With PW91, we obtain for ordered In0.5Al0.5Sb (R3m, No. 160) (remark: doubtful: the gap is so narrow that the bands may be inverted) a hole conductivity effective mass (directional harmonic mean) of 0.049 m_e. With PBE+U, we obtain for Na2MnNiF6 (R-3, No. 148) a cell parameter a of 5.658 Å and a lattice parameter c of 13.92 Å. With PBEsol, we obtain for NbPS (Immm, No. 71) (+1.5% uniaxial strain along [100]) a N(E) within ~0.2 eV of EF of 0.580 states/eV per atom, a strain energy of 1.476 meV per atom and a uniaxial stress (+ tensile, − compressive) of 2.178 GPa. With PBE, we obtain for AlB2P2Sb (P3m1, No. 156) (at 2.5 GPa) a lowest zone-centre optic mode frequency (negative when imaginary) of 94.33 cm^-1.